formula & case & method & remark & result \\
\hline
(100) silicon substrate, originally bare with buckled dimers in a p(2×2) pattern, that has taken up 10.2 × 10¹⁴ Br atoms cm⁻² & recoil ejection of SiBr3 from the surface, SiBr$_3$ group with 1 Si–Si back-bond and its Si at 1.15 Å below the outermost atom, launched as a whole along the outward normal, 1.18 nm² surface cell, T = 0 K & r2SCAN molecular dynamics & this method missed its lab check on differences between elements' cohesive energies; the threshold for a recoil of one of its atoms alone could be quite different & threshold recoil energy E$_{th}$ 2.55 eV; recoil-threshold to frozen-atom-removal energy ratio 1.11 \\
rearranged form of amorphous HfO2 with F, then modified (O replaced by 2 F: 1.7 per nm²) & recoil ejection of HfF from the surface, outward normal recoil of the whole HfF group, 1 Hf-O and 6 Hf-F bonds to the surface, Hf 1.76 Å below the highest atom, 1.19 nm² cell at 0 K & r2SCAN molecular dynamics & not checked against measurements; it probably comes clear as an ion, and the cost of making it neutral is counted; may be off, as the trajectory didn't conserve energy well; a learned potential made the glass; the threshold for a recoil of one of its atoms alone could be quite different & threshold kick energy for the Hf to escape as HfF$_5$ 15.8 eV \\